Nb<sub>3</sub>As<sub>2</sub>Te<sub>2</sub> in R3m, No. 160 by a learned potential, on a structure that the potential relaxed and DFT didn't → volume of the MLFF-optimized structure without DFT optimization 20.90 A^3/atom, E<sub>f</sub> (MLIP energy and geometry, not DFT-relaxed) -0.674 eV per atom, MLIP energy above competing phases (MLIP-relaxed structure, no DFT relaxation) 28 meV atom⁻¹
BaNi<sub>3</sub>O<sub>6</sub> (barium nickel oxide) in C2/m, No. 12 by r²SCAN → atomic volume 13.0 A^3/atom
Y<sub>2</sub>Ni<sub>2</sub>O<sub>7</sub> (yttrium nickel oxide) in Fd-3m, No. 227, (111) surface, no spin by r2SCAN+U (remark: may be polar) → E<sub>surf</sub> 1.43 J m⁻²
Pb<sub>7</sub>Bi<sub>4</sub>Te<sub>11</sub>Se<sub>2</sub> in P-1, No. 2, temperature: 600, bands: hse06, carriers: electrons, doping: 19 by perturbation theory (r2SCAN) → electronic dielectric constant supplied to AMSET 22.5